Computed values

Compound & System & Theory & Remark & Result \\
\hline
Pb/1H-MoS2 free-standing monolayer with two adjacent top-face S monovacancies (one Pb atom) & at the energy maximum along the penetration reaction coordinate & r²SCAN+rVV10 & - & sheet distortion energy (E_dist) 7.05 eV \\
In/1H-MoS2 free-standing monolayer with two adjacent top-face S monovacancies (one In atom) & at the energy maximum along the penetration reaction coordinate & r²SCAN+rVV10 & - & sheet distortion energy (E_dist) 5.73 eV \\
Ru single atom on pristine 1H-phase NbS2 monolayer, free-standing & at the energy maximum along the penetration reaction coordinate & rev-vdW-DF2 & - & sheet distortion energy (E_dist) 4.81 eV \\
Cr adatom on a free-standing 1T-PtS2 monolayer containing a single top-layer S vacancy & at the energy maximum along the penetration reaction coordinate & r²SCAN+rVV10 & - & sheet distortion energy (E_dist) 3.13 eV \\
Cs adatom on free-standing 1L 1H-TaS2 with one V_Ta point defect & at the energy maximum along the penetration reaction coordinate & rev-vdW-DF2 & - & sheet distortion energy (E_dist) 1.91 eV \\
Fe single atom on suspended monolayer h-BN containing a four-atom vacancy cluster (N + 3 nearest neighbours) & at the energy maximum along the penetration reaction coordinate & r²SCAN+rVV10 & - & sheet distortion energy (E_dist) 1.15 eV \\
one Sb atom on a free-standing GaS monolayer missing one S atom from its upper face & at the energy maximum along the penetration reaction coordinate & r²SCAN+rVV10 & - & sheet distortion energy (E_dist) 5.42 eV \\
isolated Re atom on substrate-free 1T-SnS2 single layer with a cross-layer S vacancy pair on nearest-neighbour top and bottom sites & at the energy maximum along the penetration reaction coordinate & r²SCAN+rVV10 & the top is a crossing of two electronic states & sheet distortion energy (E_dist) 3.05 eV \\
one H atom on free-standing pristine hexagonal bilayer SiO2 & at the transition state for passing through & r²SCAN+rVV10 & - & E_def(sheet) 0.00 eV; total spin magnetic moment 1 Bohr magnetons \\
single Ir atom on freestanding pristine monolayer InSe & at the energy maximum along the penetration reaction coordinate & r²SCAN+rVV10 & - & sheet distortion energy (E_dist) 2.00 eV \\
one Al atom on free-standing monolayer 1H-MoSe2 with O in place of one Se of the upper face & at the transition state for passing through & r²SCAN+rVV10 & - & sheet distortion energy (E_dist) 5.16 eV \\
one W atom on free-standing pristine monolayer 1H-WSe2, at 2% biaxial tension & at the transition state for passing through & r²SCAN+rVV10 & the top is a crossing of two electronic states & sheet distortion energy (E_dist) 0.66 eV \\
Ni adatom on free-standing 1L 1H-WS2 with a V_W + 3V_S defect complex of adjacent sites, cut from the upper face & at the energy maximum along the penetration reaction coordinate & r²SCAN+rVV10 & - & sheet distortion energy (E_dist) 0.87 eV \\
one Fe atom on a substrate-free 1H-WS2 single layer with an isolated S vacancy in the upper atomic plane of S & at the energy maximum along the penetration reaction coordinate & r²SCAN+rVV10 & - & sheet distortion energy (E_dist) 4.07 eV \\
individual Bi atom on a free-standing 1H-WSe2 monolayer in which O occupies one Se site of the upper Se plane & at the energy maximum along the penetration reaction coordinate & r²SCAN+rVV10 & - & sheet distortion energy (E_dist) 7.15 eV \\
one W atom on free-standing pristine monolayer 1H-MoSe2 & at the transition state for passing through & r²SCAN+rVV10 & the top is a crossing of two electronic states & sheet distortion energy (E_dist) 0.78 eV \\
single Ag atom on suspended 1H-MoS2 monolayer with a 21.8° 5-7 tilt grain boundary having Mo-Mo bonds & at the energy maximum along the penetration reaction coordinate & r²SCAN+rVV10 & - & sheet distortion energy (E_dist) 1.88 eV \\
one Ne atom on free-standing monolayer h-BN with a ten-atom hole (two fused rings) whose 8 rim atoms each carry one H & through-sheet diffusion saddle point, relaxed defect differs above and below, one side chosen as upper & r²SCAN+rVV10 & - & E_def(sheet) 0.03 eV; total spin magnetic moment 0.00 Bohr magnetons \\
one Co atom on free-standing pristine monolayer h-BN, at 4% biaxial tension & at the transition state for passing through & r²SCAN+rVV10 & - & sheet distortion energy (E_dist) 6.97 eV \\
individual Sn atom on a free-standing 1H-WS2 monolayer in which O occupies one S site of the upper S plane & at the energy maximum along the penetration reaction coordinate & r²SCAN+rVV10 & - & sheet distortion energy (E_dist) 8.64 eV \\
In single atom on pristine 1H-phase WSe2 monolayer, free-standing & at the energy maximum along the penetration reaction coordinate & r²SCAN+rVV10 & - & sheet distortion energy (E_dist) 6.90 eV \\
isolated Pt atom on substrate-free 1T-TiS2 single layer with a cross-layer S vacancy pair on nearest-neighbour top and bottom sites & at the energy maximum along the penetration reaction coordinate & r²SCAN+rVV10 & - & sheet distortion energy (E_dist) 0.40 eV \\
single Zr atom on suspended graphene with a hexavacancy (one C6 ring missing) whose 6 rim atoms are each saturated with one H & at the energy maximum along the penetration reaction coordinate & r²SCAN+rVV10 & - & sheet distortion energy (E_dist) 2.20 eV \\
one Ru atom on a substrate-free 1H-TaS2 single layer with an isolated S vacancy in the upper atomic plane of S & at the energy maximum along the penetration reaction coordinate & rev-vdW-DF2 & - & sheet distortion energy (E_dist) 2.71 eV \\